Computed values

HSE gives SnSi6C (P3m1) a calculated energy band gap of 0.00 eV.
r²SCAN predicts that Cd3SeTe2 (Imm2) has a calculated energy band gap of 0.99 eV.